crystal & space group & system & method & remark & result \\
\hline
LaAg$_{3}$Zn$_{2}$ & P6/mmm & - & HSEsol & - & density of electronic states g(E) within roughly 0.2 eV on either side of the Fermi level 0.476 states/eV per atom \\
Ta$_{2}$Mo & C2/m & - & GGA-PBEsol & doubtful: it relaxed to a cell whose proportions differ from the given one's by over 8% & density of electronic states g(E) within roughly 0.2 eV on either side of the Fermi level 0.922 states/eV per atom; Fermi velocity averaged over the Fermi surface 4.983 10⁵ m/s; isotropically averaged Drude plasma energy 7.090 eV; basal-plane Drude plasma energy ħω_p 7.645 eV; c-axis unscreened plasma energy 5.826 eV; orientationally averaged ρλ figure of merit 6.441 10⁻¹⁶ Ω m² \\
AgCuIn & I4mm & -3% biaxial strain in the (100) plane & r²SCAN & - & density of electronic states g(E) within roughly 0.2 eV on either side of the Fermi level 0.237 states/eV per atom; Fermi velocity averaged over the Fermi surface 12.14 10⁵ m/s; energy relative to the unstrained structure 1.132 meV atom⁻¹; half-trace of the in-plane stress tensor (compression negative) -0.522 GPa \\
Hf$_{2}$TaTiN$_{2}$ & Amm2 & on the lattice of Hf2ZrTiN2 & r²SCAN & - & density of electronic states g(E) within roughly 0.2 eV on either side of the Fermi level 0.409 states/eV per atom; isotropically averaged Drude plasma energy 3.800 eV; orientationally averaged ρλ figure of merit 15.89 10⁻¹⁶ Ω m² \\
BaIn$_{4}$GeSi$_{2}$ & P4/mmm & on the lattice of BaMg4GeSi2 & GGA-PBEsol & - & density of electronic states g(E) within roughly 0.2 eV on either side of the Fermi level 0.522 states/eV per atom \\
TiIrGe & P-6m2 & +1.5% uniaxial strain along [0001], other dimensions held & HSE & - & density of electronic states g(E) within roughly 0.2 eV on either side of the Fermi level 0.550 states/eV per atom; Fermi velocity averaged over the Fermi surface 5.110 10⁵ m/s; energy relative to the unstrained structure 3.334 meV atom⁻¹; uniaxial stress (tension positive) 4.953 GPa \\
Mo$_{2}$RuNi & P4/mmm & - & r2SCAN+rVV10 & - & density of electronic states g(E) within roughly 0.2 eV on either side of the Fermi level 0.591 states/eV per atom; Fermi velocity averaged over the Fermi surface 5.389 10⁵ m/s \\
Hf$_{2}$TaMoC$_{4}$ & I4/mmm & - & HSE & - & density of electronic states g(E) within roughly 0.2 eV on either side of the Fermi level 0.246 states/eV per atom \\
ScFe & Pm$\bar{3}$m & - & DFT-LDA & - & density of electronic states g(E) within roughly 0.2 eV on either side of the Fermi level 1.552 states/eV per atom; Fermi velocity averaged over the Fermi surface 2.883 10⁵ m/s; spin polarisation of the electronic states near the Fermi level -55.36 %; maximum spin magnetic moment on a single atom 0.610 μB \\
LaNi$_{2}$Si & Pmmn & - & HSE12 & - & density of electronic states g(E) within roughly 0.2 eV on either side of the Fermi level 0.527 states/eV per atom \\
Ga3Al2N4P & R3m & -0.5% biaxial strain in the (10-10) plane & optB88-vdW & - & density of electronic states g(E) within roughly 0.2 eV on either side of the Fermi level 0.065 states/eV per atom \\
Nb2VRh & P4/mmm & - & HSE & - & density of electronic states g(E) within roughly 0.2 eV on either side of the Fermi level 0.604 states/eV per atom; Fermi velocity averaged over the Fermi surface 3.709 10⁵ m/s; C$_{11}$ 284.7 GPa; C$_{12}$ 221.5 GPa; C$_{13}$ 158.4 GPa; C$_{33}$ 342.3 GPa \\
Mn$_{2}$PtGe & P4/mmm & - & WC & - & density of electronic states g(E) within roughly 0.2 eV on either side of the Fermi level 0.836 states/eV per atom; Fermi velocity averaged over the Fermi surface 2.473 10⁵ m/s; spin polarisation of the electronic states near the Fermi level -51.78 %; maximum spin magnetic moment on a single atom 3.138 μB \\
Ti2N & P-3m1 & +1.2% shear strain between [11-20] and [1-100] & HSE & - & density of electronic states g(E) within roughly 0.2 eV on either side of the Fermi level 0.680 states/eV per atom; Fermi velocity averaged over the Fermi surface 3.121 10⁵ m/s; energy relative to the unstrained structure 1.016 meV atom⁻¹; shearing stress 2.151 GPa \\
Ta$_{3}$C$_{2}$ & R$\bar{3}$c & - & BLYP & - & density of electronic states g(E) within roughly 0.2 eV on either side of the Fermi level 0.502 states/eV per atom \\
Cu2GeS3 & Imm2 & -0.75% uniaxial strain along [010] & TM & - & density of electronic states g(E) within roughly 0.2 eV on either side of the Fermi level 0.078 states/eV per atom \\
BaScSb & P4/nmm & - & HSE12s+SOC & - & density of electronic states g(E) within roughly 0.2 eV on either side of the Fermi level 0.736 states/eV per atom \\
CoSi (cobalt monosilicide) & P2$_{1}$/c & - & r2SCAN+SOC & - & density of electronic states g(E) within roughly 0.2 eV on either side of the Fermi level 0.141 states/eV per atom \\
RbCO$_{3}$ & R$\bar{3}$c & -1.2% biaxial strain in the (11-20) plane & GGA-PBEsol & doubtful: the average over energy may be far from the value at the Fermi level itself, and can even change the other way & density of electronic states g(E) within roughly 0.2 eV on either side of the Fermi level 1.098 states/eV per atom \\
SrCu$_{2}$SiAs & I4mm & - & SG4 & - & density of electronic states g(E) within roughly 0.2 eV on either side of the Fermi level 0.237 states/eV per atom \\
VTa$_{2}$ & I4/mmm & - & HISS & - & density of electronic states g(E) within roughly 0.2 eV on either side of the Fermi level 1.100 states/eV per atom; Fermi velocity averaged over the Fermi surface 4.862 10⁵ m/s \\
ordered W$_{0.5}$Mo$_{0.5}$Pd$_{2}$ & P4/mmm & - & SOGGA & - & density of electronic states g(E) within roughly 0.2 eV on either side of the Fermi level 0.743 states/eV per atom \\
Pd$_{3}$Si & Pm$\bar{3}$m & - & HSE & - & density of electronic states g(E) within roughly 0.2 eV on either side of the Fermi level 0.230 states/eV per atom; Fermi velocity averaged over the Fermi surface 2.941 10⁵ m/s; isotropic shear modulus μ (Hill approximation) 69.95 GPa; aggregate Young's modulus Y (VRH) 187.3 GPa; C$_{11}$ 264.2 GPa; C$_{12}$ 159.2 GPa \\
LaCu$_{2}$Al$_{3}$ & P6/mmm & - & GGA-PBEsol & - & density of electronic states g(E) within roughly 0.2 eV on either side of the Fermi level 0.310 states/eV per atom; isotropic shear modulus μ (Hill approximation) 63.04 GPa; aggregate Young's modulus Y (VRH) 156.1 GPa; C$_{11}$ 166.7 GPa; C$_{12}$ 56.89 GPa; C$_{13}$ 65.57 GPa \\
Ta$_{5}$Mo & P$\bar{3}$m1 & - & HSEsol+SOC & - & density of electronic states g(E) within roughly 0.2 eV on either side of the Fermi level 0.800 states/eV per atom \\
Ti$_{2}$WIn & P4/mmm & +2% uniaxial strain along [110] & WC & - & density of electronic states g(E) within roughly 0.2 eV on either side of the Fermi level 0.664 states/eV per atom; Fermi velocity averaged over the Fermi surface 3.284 10⁵ m/s \\
AuCu$_{3}$ & Pmmm & - & HSE & - & density of electronic states g(E) within roughly 0.2 eV on either side of the Fermi level 0.232 states/eV per atom; Fermi velocity averaged over the Fermi surface 11.74 10⁵ m/s \\
ScSb & P63/mmc & at 1 GPa & r²SCAN & - & density of electronic states g(E) within roughly 0.2 eV on either side of the Fermi level 0.189 states/eV per atom; Fermi velocity averaged over the Fermi surface 4.983 10⁵ m/s; isotropically averaged Drude plasma energy 2.307 eV; basal-plane Drude plasma energy ħω_p 2.442 eV; c-axis unscreened plasma energy 2.009 eV; orientationally averaged ρλ figure of merit 54.36 10⁻¹⁶ Ω m² \\
PdNiO$_{2}$ & R$\bar{3}$m & -0.5% biaxial strain in the (0001) plane & GGA-PBEsol & - & density of electronic states g(E) within roughly 0.2 eV on either side of the Fermi level 0.604 states/eV per atom; Fermi velocity averaged over the Fermi surface 3.135 10⁵ m/s; energy relative to the unstrained structure 0.494 meV atom⁻¹; half-trace of the in-plane stress tensor (compression negative) -1.605 GPa \\
AgCuAl & Ama2 & - & rev-vdW-DF2 & - & density of electronic states g(E) within roughly 0.2 eV on either side of the Fermi level 0.260 states/eV per atom \\
HfCuSn & P6$_{3}$mc & +1% uniaxial strain along [1-100] & DFT-LDA & - & density of electronic states g(E) within roughly 0.2 eV on either side of the Fermi level 0.391 states/eV per atom \\
CaTi$_{2}$Au$_{3}$ & P4/mmm & - & GGA-PBEsol & - & density of electronic states g(E) within roughly 0.2 eV on either side of the Fermi level 1.060 states/eV per atom; spin polarisation of the electronic states near the Fermi level 15.38 %; maximum spin magnetic moment on a single atom 0.525 μB \\